Computed values

(101) α-cristobalite SiO2 bearing 4.9 NH2 groups per nm², etch step (*O)3Si(NH2) + HCl(g) → (*O)3SiCl + NH3(g) (HCl replacing NH2), periodic slab with a lateral area of 1.63 nm²
functional: r²SCAN+rVV10
remark: this method missed its lab check on barriers; a higher saddle may lie on the way; a lower path may exist; a proton is already shared or passed in the adsorbed state; the saddle covers only a later part of the step; the surface is metastable, as it has a lower form
activation barrier (from the adsorbed state): 1.21 eV